First-principles data

* S substituting for Cu at the non-ground-state (metastable) Σ5 (310)[001] symmetric tilt boundary in θ-CuAl₂, A = 0.91 nm² per solute: RPBE (remark: not checked against measurements; the solute relaxes over 1 Å off that site) lowest segregation energy, referenced to a substitutional site in bulk CuAl₂ (negative values favour segregation) -1.18 eV